Simulation summary

Compound  Space group  Theory  Result
CoSnO3  R-3  r2SCAN+U  elastic constant C15 -6.7 GPa
YCuSe2  P2/m  DFT (r2SCAN)  elastic constant C44 39.1 GPa; elastic constant C55 18.4 GPa; elastic constant C66 24.2 GPa; elastic constant C15 6.3 GPa; elastic constant C25 8.0 GPa; elastic constant C35 -2.9 GPa
schafarzikite-type NiSb₂O₄  -  r2SCAN+U  elastic constant C11 75.1 GPa; elastic constant C12 64.7 GPa; elastic constant C13 43.3 GPa; elastic constant C33 136 GPa; elastic constant C44 25.0 GPa; elastic constant C66 46.6 GPa
lanthanum magnesium pentaborate  P2₁/c  DFT (r2SCAN)  elastic constant C46 1.1 GPa
ScPSe₂S₂  P1̄  r2SCAN+rVV10  elastic constant C24 -2.3 GPa; elastic constant C25 0.5 GPa; elastic constant C26 -1.5 GPa; elastic constant C34 3.4 GPa; elastic constant C35 1.7 GPa; elastic constant C36 2.4 GPa
AuAsO4  C2/c  DFT (r2SCAN)  elastic constant C11 75.6 GPa; elastic constant C12 21.5 GPa; elastic constant C13 32.0 GPa; elastic constant C22 23.6 GPa; elastic constant C23 23.9 GPa; elastic constant C33 69.4 GPa
Ba3CaLa2Te6  C2/m  r2SCAN+rVV10  elastic constant C44 36.6 GPa; elastic constant C55 36.6 GPa; elastic constant C66 24.4 GPa; elastic constant C15 -16.3 GPa; elastic constant C25 16.1 GPa; elastic constant C35 -0.1 GPa
Ru₂LaCaGe₂  P4mm  DFT (r2SCAN)  elastic constant C11 172 GPa; elastic constant C12 62.6 GPa; elastic constant C13 41.4 GPa; elastic constant C33 87.6 GPa; elastic constant C44 29.5 GPa; elastic constant C66 80.5 GPa
AgPt₄Pd₇  P3̄m1  DFT (r2SCAN)  elastic constant C11 304 GPa; elastic constant C12 155 GPa; elastic constant C13 145 GPa; elastic constant C33 297 GPa; elastic constant C44 45.9 GPa; elastic constant C14 22.0 GPa
BaBSe₃  C2/m  r2SCAN+rVV10  elastic constant C44 6.8 GPa; elastic constant C55 7.8 GPa; elastic constant C66 11.3 GPa; elastic constant C15 -7.5 GPa; elastic constant C25 -7.4 GPa; elastic constant C35 -1.8 GPa
Co₂Y₆Ge  Immm  DFT (r2SCAN)  elastic constant C11 96.4 GPa; elastic constant C12 30.7 GPa; elastic constant C13 43.0 GPa; elastic constant C22 103 GPa; elastic constant C23 37.5 GPa; elastic constant C33 87.0 GPa
AgIrLa₂C  P4/mmm  DFT (r2SCAN)  elastic constant C11 167 GPa; elastic constant C12 41.9 GPa; elastic constant C13 45.5 GPa; elastic constant C33 368 GPa; elastic constant C44 24.3 GPa; elastic constant C66 26.6 GPa
La2Ru2Zn2C  C2/m  DFT (r2SCAN)  elastic constant C11 142 GPa; elastic constant C12 58.9 GPa; elastic constant C13 55.2 GPa; elastic constant C22 127 GPa; elastic constant C23 78.3 GPa; elastic constant C33 115 GPa
Y4AsTe3  Cmmm  r2SCAN+rVV10  elastic constant C11 117 GPa; elastic constant C12 22.0 GPa; elastic constant C13 69.4 GPa; elastic constant C22 159 GPa; elastic constant C23 21.2 GPa; elastic constant C33 120 GPa
double perovskite RuLa₂NaO₆  -  DFT (r2SCAN)  elastic constant C46 -1.6 GPa
Ga₂Ag₄Y  Cmmm  DFT (r2SCAN)  elastic constant C44 39.9 GPa; elastic constant C55 37.6 GPa; elastic constant C66 42.5 GPa
orthorhombic silicon diarsenide  -  r2SCAN+rVV10  elastic constant C44 6.7 GPa; elastic constant C55 37.6 GPa; elastic constant C66 12.7 GPa
Ru₄Mg₄Y₅  I4/m  DFT (r2SCAN)  elastic constant C16 5.0 GPa
Bi₄Ba₃  Fdd2  r2SCAN+rVV10  elastic constant C11 42.1 GPa; elastic constant C12 21.7 GPa; elastic constant C13 16.3 GPa; elastic constant C22 53.4 GPa; elastic constant C23 14.0 GPa; elastic constant C33 50.0 GPa
Al₃AgSr₂  Cm  DFT (r2SCAN)  elastic constant C11 74.5 GPa; elastic constant C12 34.8 GPa; elastic constant C13 19.9 GPa; elastic constant C22 92.4 GPa; elastic constant C23 31.7 GPa; elastic constant C33 79.5 GPa
C15H23NO  C2  r2SCAN+rVV10  elastic constant C11 20.5 GPa; elastic constant C12 5.2 GPa; elastic constant C13 4.2 GPa; elastic constant C22 18.2 GPa; elastic constant C23 7.4 GPa; elastic constant C33 19.5 GPa
Hg3Se2S  Cmc21  r2SCAN+rVV10  elastic constant C44 10.5 GPa; elastic constant C55 10.5 GPa; elastic constant C66 11.2 GPa
SnMn₂CaO₆  R3  r2SCAN+U  elastic constant C11 287 GPa; elastic constant C12 138 GPa; elastic constant C13 87.8 GPa; elastic constant C33 184 GPa; elastic constant C44 60.8 GPa; elastic constant C14 7.9 GPa
NiZrGe₂  P4/nmm  DFT (r2SCAN)  elastic constant C11 228 GPa; elastic constant C12 87.3 GPa; elastic constant C13 95.5 GPa; elastic constant C33 182 GPa; elastic constant C44 101 GPa; elastic constant C66 100 GPa
Mg2HgTe3  Cc  r2SCAN+rVV10  elastic constant C46 -5.2 GPa
Sc₂Ag₃YS₆  C2/m  DFT (r2SCAN)  elastic constant C46 13.5 GPa
YSc5N6  C2/m  DFT (r2SCAN)  elastic constant C44 151 GPa; elastic constant C55 152 GPa; elastic constant C66 156 GPa; elastic constant C15 9.6 GPa; elastic constant C25 -11.8 GPa; elastic constant C35 -0.4 GPa
AlRu₆Ti₅  Immm  DFT (r2SCAN)  elastic constant C11 377 GPa; elastic constant C12 127 GPa; elastic constant C13 185 GPa; elastic constant C22 434 GPa; elastic constant C23 127 GPa; elastic constant C33 378 GPa
difluorobenzene  P2₁/c  r2SCAN+rVV10  elastic constant C44 2.9 GPa; elastic constant C55 5.3 GPa; elastic constant C66 6.8 GPa; elastic constant C15 0.8 GPa; elastic constant C25 -1.6 GPa; elastic constant C35 2.1 GPa
monoclinic Cr₃Se₄  C2/m  DFT (r2SCAN)  elastic constant C44 41.6 GPa; elastic constant C55 41.8 GPa; elastic constant C66 26.5 GPa; elastic constant C15 -6.6 GPa; elastic constant C25 4.0 GPa; elastic constant C35 3.7 GPa
Nb₄P₂S₂₁  C2  r2SCAN+rVV10  elastic constant C46 -1.4 GPa
BaMg9Zn3  C2/m  DFT (r2SCAN)  elastic constant C46 -0.1 GPa